Simulation summary

Formula & Case & Functional & Remark & Electron barrier height for polarization directed away from the interface [eV] & Electron barrier Φ$_{e}$ at the interface with positive bound polarization charge [eV] & Hole injection barrier at the electrode from which the polarization points away [eV] & p-type SBH (polarization into the interface) [eV] \\
\hline
Au(111)/wz-AlN(0001)/Au(111) heterostructure under short-circuit conditions & 8 cation planes thick, fcc Au strained to fit the film, abrupt single-domain model & TASK on r2SCAN+rVV10 geometries & the same calculation in HSE06 missed its lab check; the electrode is strained by up to 6.6% & 5.05 & 3.89 & 0.93 & 2.09 \\